Simulation summary

BH$_{2}$/Ru(10$\bar{1}$5) with 1.8 acac nm⁻² preadsorbed, 1.69 nm² cell, acac: acetylacetonate | rev-vdW-DF2 (remark: this method missed its lab check on clean surfaces) | E$_{f}$ (vs. BH$_{3}$(g), H$_{2}$(g)): -3.05 eV
CH$_{2}$CCHC(CH$_{2}$)O adsorbed on the Al/Ru-terminated RuAl(110) surface | RPBE//rev-vdW-DF2 (remark: the same calculation in rev-vdW-DF2 missed its lab check) | formation energy taking CH$_{4}$(g), H$_{2}$O(g) and H$_{2}$(g) as reference states: 6.71 eV
CH$_{3}$CHCHC/Ni$_{2}$Al$_{3}$(10$\bar{1}$1) (Al-terminated) | optB88-vdW//rev-vdW-DF2 (remark: the same calculation in rev-vdW-DF2 missed its lab check) | E$_{f}$ (vs. CH$_{4}$(g), H$_{2}$(g)): 3.13 eV
amorphous In-Zn-O (In:Zn = 1:5) containing one interstitial O$_{2}$ molecule, at a site beside a void where it rests at charge 0 as a triplet O2 molecule, with O bonded to Zn at 2.33 Å, Zn at 2.38 Å, Zn at 2.41 Å, and O bonded to Zn at 2.23 Å, Zn at 2.45 Å, Fermi level at the conduction band minimum, against O2 gas | r²SCAN (remark: a learned potential made the glass; not checked against measurements, and a related check on crystals missed; without dispersion; one site in one model; in a larger cell the conduction band may take its electrons) | E^f (q = -2): 0.96 eV
BHCl/Rh(100) | RPBE//rev-vdW-DF2 (remark: the same calculation in rev-vdW-DF2 missed its lab check; some starts fell apart, so it may be short-lived) | formation energy taking BH$_{3}$(g), HCl(g) and H$_{2}$(g) as reference states: -1.89 eV
O interstitial near the amorphous ZrO$_{2}$/amorphous Al$_{2}$O$_{3}$ interface, 5.1 Å into the amorphous Al2O3 from interface 2, bonded to 2 O at charge +2, bonded to 3 Al at charge -2, Fermi level at the VBM of amorphous ZrO2, against O2 molecules | r²SCAN (remark: one site in one model; the defect moves or rebonds away from this site; not checked against measurements) | defect formation energy E$_{f}$ for q = 0: 0.94 eV | defect formation energy E$_{f}$ for q = -1: 2.23 eV
F at an interstitial site in a-In$_{2}$O$_{3}$, at a site where it rests at charge -1 as a fluoride ion, with F bonded to In at 2.29 Å, In at 2.29 Å, In at 2.56 Å, Fermi level at the conduction band minimum, against ½F2 | HSE (remark: a learned potential made the glass; not checked against measurements; one site in one model) | E^f (q = -1): -3.06 eV
Al(N(CH3)2)(Me-amd) adsorbed on Al-terminated NiAl(100), Me-amd: N,N'-dimethylacetamidinate | rev-vdW-DF2 (remark: this method missed its lab check) | formation energy relative to Al(s), CH$_{4}$(g), NH$_{3}$(g) and H$_{2}$(g): 2.09 eV
interstitial oxygen near the interface between HfSiO$_{4}$ and Si(001), 7.8 Å into the Si from interface 2, the lower (001) face of Si against HfSiO4, bonded to 2 Si at charge 0, Fermi level at the VBM of Si, against O2 molecules | r²SCAN (remark: one site in one model; not converged with the cell's size; not checked against measurements) | defect formation energy E$_{f}$ for q = 0: -2.94 eV
In on Al's site near the interface of Al2O3 on As-terminated In0.5Ga0.5As(001), 0.2 Å into the amorphous Al2O3 from interface 1, the upper As-terminated (001) face of In0.5Ga0.5As against Al2O3, at a site bonded to 1 As + 4 O, Fermi level at the VBM of In0.5Ga0.5As, against tetragonal In and fcc Al | HSE (remark: one site in one model; includes a wider rearrangement of the stack; not converged with the cell's size; a hybrid's energy for a metal is a doubtful reference; not checked against measurements) | defect formation energy E$_{f}$ for q = 0: 2.77 eV | defect formation energy E$_{f}$ for q = -1: 3.20 eV | defect formation energy E$_{f}$ for q = -2: 3.80 eV
Al(iPr-amd)Cl adsorbed on Al/Cu-terminated θ-CuAl2(101), iPr-amd: N,N'-diisopropylacetamidinate | RPBE//rev-vdW-DF2 (remark: the same calculation in rev-vdW-DF2 missed its lab check) | formation energy with Al(s), CH$_{4}$(g), NH$_{3}$(g), HCl(g) and H$_{2}$(g) as reference species: 6.58 eV
SiH2Cl adsorbed on Ni/Si-terminated NiSi(111) precovered with 7.8 Ni per nm², 1.16 nm² cell | optB88-vdW//rev-vdW-DF2 (remark: the same calculation in rev-vdW-DF2 missed its lab check on clean surfaces; an adsorbed state may be short-lived) | formation energy taking SiH$_{4}$(g), HCl(g) and H$_{2}$(g) as reference states: -2.48 eV | change in adsorption energy relative to the clean surface (positive = weaker binding): -0.66 eV
SiBr$_{2}$CH$_{3}$ on Si-terminated h-MoSi$_{2}$(10$\bar{1}$1) | r²SCAN+rVV10//rev-vdW-DF2 (remark: the same calculation in rev-vdW-DF2 missed its lab check; some starts fell apart, so it may be short-lived) | ΔE$_{f}$ [CH$_{4}$(g)/SiH$_{4}$(g)/HBr(g)/H$_{2}$(g) reference]: -2.35 eV
Al vacancy near the interface of pseudomorphic Al$_{0.25}$Ga$_{0.75}$N on GaN(0001), 6.1 Å into the Al0.25Ga0.75N from interface 2, the N face, (000-1), of GaN against Al0.25Ga0.75N, at a site bonded to 4 N, Fermi level at the VBM of GaN, against fcc Al | HSE (remark: one site in one model; a hybrid's energy for a metal is a doubtful reference; not checked against measurements) | defect formation energy E$_{f}$ for q = 0: 9.72 eV | defect formation energy E$_{f}$ for q = -1: 11.07 eV | defect formation energy E$_{f}$ for q = -2: 12.82 eV | defect formation energy E$_{f}$ for q = -3: 14.87 eV
HCOO adsorbed on CO-precovered Mo(110) with 7.1 CO per nm², 1.12 nm² cell | r²SCAN+rVV10//rev-vdW-DF2 (remark: the same calculation in rev-vdW-DF2 missed its lab check on clean surfaces) | formation energy taking H$_{2}$O(g), CH$_{4}$(g) and H$_{2}$(g) as reference states: 0.29 eV | change in adsorption energy relative to the clean surface (positive = weaker binding): 0.39 eV
CH on Si-terminated tetragonal WSi$_{2}$(112) with 12.1 preadsorbed N atoms per nm², 1.24 nm² cell | rev-vdW-DF2 (remark: this method missed its lab check on clean surfaces; the surface itself rearranges; the layer rearranges into a higher form than its reference, and a lower one may exist; the layer has a lower arrangement that the search missed; may include a further rebuilding of the surface) | E$_{f}$ (vs. CH$_{4}$(g), H$_{2}$(g)): 0.99 eV | change in adsorption energy relative to the clean surface (positive = weaker binding): 0.22 eV